Simulation summary

[AK13] Al3BP2As2 (space group Pmm2), neutral vacant B site (Va_B), 72-atom cell (remark: doubtful: the moment doesn't fit the electron count, so bands are partly filled on this k-mesh): net spin moment of the cell = 2.263 μB, largest spin moment on one atom = 0.318 μB
[PBEsol] Pd2P2O7 (space group C2/c), Ga-for-Pd substitution (Ga_Pd) (site 2 of 2), 1 in 8: net spin moment of the cell = 0.946 μB, largest spin moment on one atom = 0.351 μB
[r²SCAN] Mg2AgF5 (space group Cmcm), neutral vacant F site (Va_F) (site 1 of 3), 48-atom cell: net spin moment of the cell = 1 μB, largest spin moment on one atom = 0.178 μB
[DD-r2SCANH] tetragonal BaTiO3, Mg-for-Ti substitution (Mg_Ti), 25% Mg (remark: doubtful): net spin moment of the cell = 0.250 μB, largest spin moment on one atom = 0.046 μB
[r²SCAN] Cm3CdO4 (space group R-3m), neutral vacant Cd site (Va_Cd), 32-atom cell: net spin moment of the cell = 0.361 μB, largest spin moment on one atom = 6.602 μB
[r²SCAN] trirutile NiTa2O6, Hf-for-Ni substitution (Hf_Ni), 1 in 4: net spin moment of the cell = 4 μB, largest spin moment on one atom = 1.482 μB
[AM05] YAgS2 (space group P3m1), neutral S antisite on the Ag site (S_Ag), 36-atom cell (remark: doubtful: the moment doesn't fit the electron count, so bands are partly filled on this k-mesh): net spin moment of the cell = 0.738 μB, largest spin moment on one atom = 0.168 μB
[PBEsol] MgTa3Fe8 (space group P3m1), neutral vacant Fe site (Va_Fe) (site 2 of 4), 36-atom cell (remark: doubtful: the cells may be in different spin or electronic states, so their differences needn't come from the stated change): net spin moment of the cell = 19.85 μB
[PBEsol+SOC] WO2F2, Nb-for-W substitution (Nb_W) in a sheet, 25% Nb (remark: doubtful: the moment doesn't fit the electron count, so bands are partly filled on this k-mesh): net spin moment of the cell = 0.569 μB, largest spin moment on one atom = 0.377 μB, largest orbital moment on one atom, in size = 0.006 μB
[PBEsol] GaAl2As3 (space group Pm), neutral Al antisite on the As site (Al_As) (site 6 of 6), 24-atom cell (remark: doubtful): net spin moment of the cell = 0.132 μB, largest spin moment on one atom = 0.013 μB
[BEEF-vdW] monoclinic As2Te3, vanadium-for-Te substitution (site 1 of 3), 5.56% V: net spin moment of the cell = 3.047 μB, largest spin moment on one atom = 2.300 μB
[TASK] InGaAl4P6 (space group P3m1), neutral vacant P site (Va_P) (site 6 of 6), 36-atom cell (remark: doubtful): net spin moment of the cell = 1 μB